{"compound": "low quartz (SiO₂)", "system": "C-Sn pair (C_Si–Sn_Si), charge +1, spin 1/2, about C1 symmetry, nucleus: Si with 4 O at 1.61 to 1.62 Å, 4.22 Å from the atom with the most spin", "method": "DD-PBE0 on HSE06 geometries", "Voronoi atomic spin population ρ [electrons]": 0.000}
{"compound": "CH₂CH₂CHC(a) → CHCH₂CHC(a) + H(a) on the Ir(211) facet", "method": "r2SCAN+rVV10//rev-vdW-DF2", "remark": "not checked against measurements", "reaction energy with each species adsorbed separately [eV]": -0.32}
{"compound": "clean Ge(001)-(2×1) with a top layer of Si", "system": "reaction SiH2Cl2(g) → SiHCl2* + H* (dissociative adsorption) at the two atoms of one dimer (bare Si and bare Si), 2.56 nm² cell", "method": "rev-vdW-DF2//r2SCAN+rVV10", "remark": "r2SCAN+rVV10 missed its lab check on barriers", "ΔE‡ (from the adsorbed state) [eV]": 0.22, "TS energy vs. separated reactants [eV]": -0.13, "barrier for the reverse reaction [eV]": 1.97, "maximum uphill energy along the reaction pathway, from any state to any later one [eV]": 0.22}
{"compound": "surface decomposition of CH₃NH₂* to CH₃NH* + H* on the Si termination of NiSi₂(111)", "method": "r2SCAN+rVV10//rev-vdW-DF2", "remark": "the same calculation in rev-vdW-DF2 missed its lab check", "activation energy from the adsorbed reactant [eV]": 1.05, "energy of the activated complex relative to the reactant in the gas phase [eV]": -0.21}
{"compound": "low-density amorphous InGaZnO₄ (5.53 g/cm³) with an O vacancy", "system": "mean over O sites bonded to 1 In + 2 Ga", "method": "DFT-r2SCAN", "remark": "a learned potential made the glass; not checked against measurements", "energy relative to the average O site, charge +2 [eV]": 0.25}
{"compound": "zinc-blende GaAs", "space_group": "F-43m", "system": "Li on Ga's site, charge -2", "method": "DFT-PBEsol", "remark": "from a small supercell, whose images affect the defect strongly", "Li self-force constant (same in all directions) [eV/Å²]": 4.7}
{"compound": "gas-phase dissociative electron attachment e⁻ + SiH2(SMe) → SiH2 + SMe⁻", "method": "PBE0-D3(BJ)//ωB97X-D3(BJ)", "remark": "not checked against measurements", "thermochemical threshold at 0 K [eV]": 1.22}
{"compound": "TiN(100) (clean surface)", "system": "Cl atom (in Cl3Hf; bonded to Hf, and to Ti of the surface; one of 3 alike) of the adsorbed product of the step HfCl4 → HfCl3* + Cl*, coverage 0.86 per nm²", "method": "r2SCAN+rVV10", "remark": "the program warned about the relaxation's electronic state; the product may have lower forms", "d_Cl-Hf [angstrom]": 2.36, "r(Cl_ads–Ti_surf) [angstrom]": 2.64, "vertical distance above the highest heavy atom of the adsorbate-free surface [angstrom]": 2.6}
{"compound": "HfO₂ (amorphous, 6.7 surface OH per nm²)", "system": "C atom (bonded to 3 H and C; one of 4 alike) of intact adsorbed SiH3(NiPr2), coverage 0.84 per nm²", "method": "PBEsol ΔSCF on r2SCAN+rVV10 geometries", "remark": "not checked against measurements; one small patch, and a learned potential made the glass", "ΔBE(C 1s) vs. C bonded to 3 H and C in SiH₃(NiPr₂)(g) [eV]": -0.46}
{"compound": "Ru(0001) with 4.0 Cl per nm² on its terrace", "system": "etch step *RuCl + *Cl → RuCl2(g) (the Ru is an adatom, and takes Cl from the terrace), 1.01 nm² cell", "method": "rev-vdW-DF2//r2SCAN+rVV10", "remark": "not checked against measurements", "reaction energy, final state the adsorbed product in its most stable form found [eV]": -0.15}
{"compound": "a-Al₂O₃ with an OH site density of 7.2 sites/nm²", "system": "reaction [C4H7O2]* + MoO2Cl2 → Cl* + [C4H7O2]MoO2Cl* at a full inhibitor layer of butanoic acid (bound by nPrCOOH + OH* → C4H7O2* + H2O; 4.5 per nm²), 1.11 nm² cell, gas at 10 Pa", "method": "transition-state theory on optB88-vdW//r2SCAN+rVV10", "remark": "not checked against measurements; an unconfirmed saddle; in the adsorbed product the ligand only bridges to the surface; one patch of a glass that a learned potential made; the product can fall back, so it assumes a further step that takes 1 s; the slab has a lower form; with estimated vibrations", "log10 of the net turnover frequency in s⁻¹ at 250 °C, neglecting competing reactions": -18.3, "log10 of the net turnover frequency in s⁻¹ at 400 °C, neglecting competing reactions": -17.2, "log10 of the net turnover frequency in s⁻¹ at 550 °C, neglecting competing reactions": -16.5}
{"compound": "Ge", "space_group": "Fd-3m", "system": "periodically ordered alloy containing 1 B_Ge per 16 Ge lattice sites, neutral Ge15B cell of symmetry F-43m, in tension along [111], other stresses relaxed", "method": "DFT-r2SCAN", "true stress in tension at 14.4% strain [GPa]": 14.5, "true stress in tension at 15% strain [GPa]": 14.6, "true stress in tension at 15.6% strain [GPa]": 14.5, "true stress in tension at 16.2% strain [GPa]": 14.2, "true stress in tension at 17.5% strain [GPa]": 13.9}
{"compound": "pristine molybdenum (110) substrate", "system": "C atom (bonded to H and 2 C, and to Mo of the surface; C-C 1.43 to 1.45 Å, C-surface Mo 2.53 Å; one of 3 alike) of intact adsorbed benzaldehyde, coverage 0.89 per nm²", "method": "r2SCAN+rVV10", "d_C-H [angstrom]": 1.09, "vertical distance above the highest heavy atom of the adsorbate-free surface [angstrom]": 2.2}
{"compound": "hydroxylated β-Ga₂O₃(010) slab with terminal and bridging OH densities of 5.8 and 5.8 nm⁻², respectively, plus 1.5 adsorbed HCl per nm²", "system": "removal of one surface atom as H2O(g), 1.37 nm² cell", "method": "r2SCAN+rVV10", "remark": "not checked against measurements; an upper bound", "lowest removal energy found among the sites, with any ligands supplied by the surface [eV]": 1.12}
{"compound": "4H-SiC", "space_group": "P63mc", "system": "Ag on C's site, 4H polytype, hexagonal (h) C site, charge +3, no free-carrier scattering, 1e20 defects/cm³, averaged over directions", "method": "HSE06 (partly with r2SCAN force constants) + T-matrix and Boltzmann transport", "remark": "the same calculation in r2SCAN missed its lab check on dopants that give free carriers; the defect's scattering is probably a little low; from a small supercell, whose images affect the defect strongly", "300 K lattice thermal conductivity with phonon MFPs boundary-limited to 20 nm [W/m·K]": 24.7, "300 K lattice thermal conductivity with phonon MFPs boundary-limited to 100 nm [W/m·K]": 53.6, "300 K lattice thermal conductivity with phonon MFPs boundary-limited to 1000 nm [W/m·K]": 98.5}
{"compound": "tetragonal (P42/nmc) ZrO2 with Si on 6.25% of the cation sites, with the dopants filling adjacent cation planes in turn, normal to the polar phase's b axis", "system": "stress-free, Zr30Si2O64 cell", "method": "DFT-PBEsol", "remark": "the same calculation in r2SCAN+rVV10 missed its lab check", "total energy difference with respect to the polar Pca2_1 polymorph [meV per formula unit]": -78.4}
{"compound": "gas-phase reaction between MoO₂Br₂ and H₂ yielding the addition product Mo(OH)₂Br₂", "method": "CCSD(T)//ωB97X-D3(BJ)", "remark": "not checked against measurements; its basis overbinds saddles with such heavy atoms, so the barrier is probably too low", "enthalpy barrier at 298 K with respect to the free reactants on the singlet potential energy surface [kJ mol⁻¹]": 208.6}
{"compound": "a free-standing (110) film of 6 cation layers cut from tetragonal (P42/nmc) ZrO2", "system": "indexed on a 3.6 × 3.6 × 5.2 Å cell, with 2 × (O added as a peroxide) on each face per 26 Å² cell", "method": "LDA on r2SCAN+rVV10 geometries", "remark": "not checked against measurements", "surface formation energy (mean of both faces, relative to the crystal and free O2 at 0 K) [J/m2]": 1.52, "relative energy ΔE taking the bulk m-phase (P21/c) and isolated O₂ at 0 K as zero [meV per cation]": 473.0, "parent-crystal ΔE vs. bulk monoclinic (P21/c) [meV per cation]": 54.7, "ΔE per O added as peroxide (from bare film + O₂, ΔE < 0 favourable) [eV]": -0.522, "magnitude of the vacuum potential step across the slab [eV]": 0.01}
{"compound": "bare Si(100), with buckled dimers (p(2×2))", "system": "Cl atom (bonded to Ta, and to Si of the surface; one of 2 alike) of intact adsorbed TaCl5, coverage 0.85 per nm²", "method": "PBEsol ΔSCF on r2SCAN+rVV10 geometries", "remark": "its lab check passed, but had no case like this; partly dissociated, with a bond stretched by over 18%; at best metastable, as a reacted form is lower", "Cl 2p3/2 BE (vs. E_vac of the adsorbate-free surface, one-point calibration to experiment) [eV]": 204.36}
{"compound": "isolated neutral K–Bi atom pair", "system": "lowest electronic state found, spin-unrestricted", "method": "scalar-relativistic r2SCAN", "Nα − Nβ at R = 1.3 Å": 0.00, "Nα − Nβ at R = 1.4 Å": 0.00, "Nα − Nβ at R = 1.5 Å": 0.00, "Nα − Nβ at R = 1.6 Å": 0.00, "Nα − Nβ at R = 1.8 Å": 0.00, "Nα − Nβ at R = 2 Å": 0.00}
{"compound": "polar Pca2₁ phase of Hf₀.₅Zr₀.₅O₂ with 6.25 cat.% Ti", "system": "(111) film at -1% biaxial strain, one quasi-random Hf15Zr15Ti2O64 cell, single domain, axis 1 the long one and 3 along the polarization as counted from fluorite", "method": "DFT (LDA)", "remark": "not checked against measurements", "clamped-film piezoelectric coefficient d33,f along the film normal [pm/V]": -1.71}